When the (010) facet of Cu2La2O5 (space group Pbam) (film 10.4 angstroms in thickness) is calculated with r2SCAN+D3(BJ), the E_vac − EF is 4.06 eV.

When the (100) facet of PRu2SiSr (space group I4mm) (film 8.2 angstroms in thickness) is calculated with optB86b-vdW, the E_vac − EF is 4.09 eV.

We ran vdW-DF3-opt1 on the (110) facet of NbTi8 (space group I4/mmm) (film 6.1 angstroms in thickness) and found that its E_vac − EF is 4.19 eV.

When the (110) facet of L10 CoNi (space group P4/mmm) (film 6.9 angstroms in thickness) is calculated with r2SCAN+SOC, the E_vac − EF is 4.65 eV.

When the (11-20) facet of B3Ir (space group P6_3/mmc) (film 4.4 angstroms in thickness) is calculated with TM, the E_vac − EF is 5.24 eV.

We ran r2SCAN+SOC on the (110) facet of Hf5NbRh4 (space group P4/mmm) (film 9.3 angstroms in thickness) and found that its E_vac − EF is 4.10 eV.

We ran DFT-PBEsol on the (110) facet of Co2SiZn (space group P4/mmm) (film 3.8 angstroms in thickness) and found that its E_vac − EF is 4.86 eV.

We ran DFT-r2SCAN on the (110) surface of ZrTi4Mn (space group C2/m) (7.8 Å film) (remark: doubtful: the cells may differ in a second way, such as a distortion that only some of them made, so their differences needn't come from the stated change) and found that its E_vac − EF is 3.86 eV.

When the (100) facet of AlCoTi (space group I4mm) (film 4.2 angstroms in thickness) is calculated with DFT-PBEsol, the E_vac − EF is 3.88 eV.

We ran DFT-HSE06 on the (100) facet of InPd3Sn (space group C2/m) (film 9.7 angstroms in thickness) and found that its E_vac − EF is 4.31 eV.

We ran DFT-r2SCAN on a (001)-cut slab of SY (around 11 Å in thickness) and found that its E_vac − EF is 2.22 eV.

We ran r2SCAN+D3(BJ)-ATM on the (11-20) facet of LaMgPd4Sc2 (space group R-3m) (film 6.8 angstroms in thickness) and found that its E_vac − EF is 3.51 eV.